With r2SCAN+rVV10, we obtain for monoclinic CuIrTe₄ (space group C2/m) a states at Fermi level with spin-orbit coupling of 0.41 per eV per atom.
Calculations on tetragonal Y₂Ir₄SnGe₃ (space group P4̄m2) with DFT-r2SCAN yield a states at Fermi level with spin-orbit coupling of 0.46 per eV per atom.
Calculations on monoclinic TiTaF (space group Cm) with r2SCAN+rVV10 yield a states at Fermi level with spin-orbit coupling of 0.76 per eV per atom and a cohesive energy with spin-orbit coupling of 6.17 eV/atom.
Calculations on triclinic Ge₁₃Sb₁₃Te₃₂ (space group P1) with r2SCAN+rVV10 yield a states at Fermi level with spin-orbit coupling of 0.16 per eV per atom.
Calculations on orthorhombic Ca₂RhPt₂ (space group Immm) with DFT-r2SCAN yield a states at Fermi level with spin-orbit coupling of 0.39 per eV per atom and a cohesive energy with spin-orbit coupling of 4.73 eV/atom.
With DFT-r2SCAN, we obtain for tetragonal Pt₂TaAl (space group P4/mmm) a states at Fermi level with spin-orbit coupling of 0.57 per eV per atom and a cohesive energy with spin-orbit coupling of 6.17 eV/atom.
Calculations on tetragonal Ca₂Cu₄Sn₃Ge (space group P4̄m2) with DFT-r2SCAN yield a states at Fermi level with spin-orbit coupling of 0.36 per eV per atom.
With DFT-r2SCAN, we obtain for orthorhombic Ba₂Ag₄Sn₅ (space group Immm) a states at Fermi level with spin-orbit coupling of 0.40 per eV per atom.